Computed values

Compound	Symmetry	Case	Theory	Result
MgRh2Si	#225	-	r2SCAN+rVV10	shear modulus 96 GPa; Young's modulus 248 GPa
HfAu2(001) slab	#139	-	r²SCAN	surface energy 1.7 J/m2
Fe4Sb5Te3	P1	no spin	r²SCAN	density 8.25 g/cm³; cohesive energy 3.11 eV/atom; states at Fermi level 0.66 per eV per atom
Mg2SiO4	Fd-3m	-	r²SCAN	density-of-states mass of the electrons 0.41 mₑ; density-of-states mass of the holes 22.86 mₑ; electrons' least distance to the next band, among the states near their edge 1.89 eV; electron mass in the lightest direction 0.41 mₑ; electron mass in the heaviest direction 0.41 mₑ; distance from the electrons' edge to the other spin's 0.00 eV
Mo4O7	#2	-	r²SCAN	bulk modulus 246 GPa
MgNiIr	Imma	-	the RPA on formation and cohesion (on r2SCAN's orbitals)	formation energy by the RPA -0.26 eV per atom; cohesive energy by the RPA 4.55 eV per atom
Co4Sc3Cr2V3O16	#3	-	HSE	calculated band gap 2.6 eV
La3Sb2Se3	#139	-	r²SCAN	density 6.35 g/cm³; energy above competing phases 28 meV/atom; cohesive energy 4.94 eV/atom; states at Fermi level 0.19 per eV per atom
RhSnSb	F-43m	(110) surface	r²SCAN	work function 4.6 eV
KBaCuTeO6	#44	-	r2SCAN+rVV10	volume 16 Å³/atom
Ho3Pt(031) slab	#62	-	r²SCAN	surface energy 1.1 J/m2
spinel ZnGa2O4	Fd-3m	(100) surface	r²SCAN	surface energy 1.4 J/m2
Nb7VO20	Immm	-	r²SCAN	mean surface energy of the equilibrium shape 0.62 J/m²; share of the equilibrium shape on its main form of face 77 %; flatness of the equilibrium shape 1.03; elongation of the equilibrium shape 1.71; sphericity of the equilibrium shape 0.79; formation energy of a 5 nm particle -2.746 eV per atom
Zr5Sn4	#193	-	r²SCAN	density 7.69 g/cm³; energy above competing phases -38 meV/atom; cohesive energy 5.26 eV/atom; states at Fermi level 0.48 per eV per atom
Pt8Al	#12	-	r²SCAN	magnetic moment 0.0 μB/atom
Tl6Cd2Br3Cl7	Cm	-	G0W0@r2SCAN (with r2SCAN's spin-orbit coupling added)	calculated least direct gap by G0W0 with spin-orbit coupling 4.19 eV; calculated excess of the least direct gap over the band gap by G0W0 with spin-orbit coupling 0.03 eV